DFT results

Within PBEsol, DyGeBO5 (P31) (remark: 4f moments left out) is found to have a magnetic moment per atom of 0.0 μB/atom.